## trigonal Rb$_{3}$Cu$_{2}$NiCl$_{9}$ in No. 164
r²SCAN+U results
NN Ni–Cl separation: 2.41 angstrom
NN Cu–Cl separation: 2.42 angstrom
NN Rb–Cl separation: 3.44 angstrom

## rhombohedral RbAg$_{2}$InBr$_{6}$ in No. 146
r²SCAN+rVV10 results
NN In–Br separation: 2.69 angstrom
NN Ag–Br separation: 2.83 angstrom
NN Rb–Br separation: 3.26 angstrom

## hexagonal AgAu$_{5}$ in No. 189
r2SCAN results
NN Ag–Au separation: 2.89 angstrom
minimum Au–Au interatomic distance: 2.89 angstrom

## trigonal Ba$_{3}$CdGe$_{2}$O$_{8}$ in No. 164
r2SCAN results
NN Ge–O separation: 1.72 angstrom
NN Cd–O separation: 2.27 angstrom
NN Ba–O separation: 2.44 angstrom

## Ba6Ag3N in P21/c
r2SCAN results
NN Ba–N separation: 2.75 angstrom
NN Ba–Ag separation: 3.31 angstrom

## monoclinic W$_{2}$CuP$_{3}$ in No. 12
r2SCAN results
NN Cu–P separation: 2.30 angstrom
NN W–P separation: 2.42 angstrom

## monoclinic CsScP$_{2}$Se$_{7}$ in No. 5
r²SCAN+rVV10 results
NN P–Se separation: 2.18 angstrom
NN Sc–Se separation: 2.69 angstrom
NN Cs–Se separation: 3.62 angstrom

## tetragonal SrMgNiGe$_{2}$ in No. 119
r2SCAN results
NN Mg–Ge separation: 2.57 angstrom
NN Ni–Ge separation: 2.57 angstrom
NN Sr–Ge separation: 3.28 angstrom

## monoclinic Rb$_{3}$Ce$_{2}$AcTe$_{6}$ in No. 12
r²SCAN+rVV10 results
NN Ce–Te separation: 3.23 angstrom
NN Ac–Te separation: 3.32 angstrom
NN Rb–Te separation: 3.61 angstrom

## NaTi2(PO4)3 in R-3c
r2SCAN results
NN P–O separation: 1.53 angstrom
NN Ti–O separation: 1.91 angstrom
NN Na–O separation: 2.43 angstrom

## B4C in P1
r2SCAN results
NN B–C separation: 1.53 angstrom
minimum B–B interatomic distance: 1.68 angstrom

## Ba6Bi2AsN in P21/c
r²SCAN+rVV10 results
NN Ba–N separation: 2.79 angstrom
NN Ba–As separation: 3.17 angstrom
NN Ba–Bi separation: 3.54 angstrom

## tetragonal Ir$_{2}$AuGa$_{2}$ in No. 127
r2SCAN results
NN Ir–Ga separation: 2.53 angstrom
NN Ir–Au separation: 2.78 angstrom

## Ba5Ag2 in C2/c
r2SCAN results
NN Ba–Ag separation: 3.41 angstrom

## YSc2Ni in Pnma
r2SCAN results
NN Sc–Ni separation: 2.57 angstrom
NN Y–Ni separation: 2.68 angstrom

## BaIr2GaAs in I4mm
r2SCAN results
NN Ir–As separation: 2.43 angstrom
NN Ir–Ga separation: 2.47 angstrom
NN Ba–As separation: 3.41 angstrom

## tetragonal Na$_{4}$PoSe in No. 123
r²SCAN+rVV10 results
NN Na–Se separation: 3.00 angstrom
NN Na–Po separation: 3.14 angstrom

## monoclinic FrIn$_{4}$Br$_{5}$ in No. 12
r²SCAN+rVV10 results
NN In–Br separation: 3.11 angstrom
NN Fr–Br separation: 3.62 angstrom

## trigonal ScHfCS in No. 164
r2SCAN results
NN Hf–C separation: 2.30 angstrom
NN Sc–C separation: 2.31 angstrom
NN Hf–S separation: 2.64 angstrom

## orthorhombic Ca$_{3}$Ni$_{2}$Ga$_{3}$ in No. 63
r2SCAN results
NN Ni–Ga separation: 2.39 angstrom
NN Ca–Ga separation: 2.98 angstrom
NN Ca–Ni separation: 3.07 angstrom

## trigonal Cs$_{3}$Li$_{2}$PuBr$_{9}$ in No. 164
r²SCAN+rVV10 results
NN Li–Br separation: 2.47 angstrom
NN Pu–Br separation: 2.75 angstrom
NN Cs–Br separation: 3.70 angstrom

## orthorhombic TiNb$_{3}$B$_{4}$ in No. 25
r2SCAN results
minimum B–B interatomic distance: 1.86 angstrom
NN Ti–B separation: 2.39 angstrom
NN Nb–B separation: 2.40 angstrom

## rhombohedral RbNa$_{2}$Ag$_{3}$As$_{2}$ in No. 166
r²SCAN+rVV10 results
NN Ag–As separation: 2.55 angstrom
NN Na–As separation: 3.09 angstrom
NN Rb–As separation: 3.62 angstrom

## hexagonal EuGa$_{2}$ in No. 191
r2SCAN results
minimum Ga–Ga interatomic distance: 2.47 angstrom
NN Eu–Ga separation: 3.34 angstrom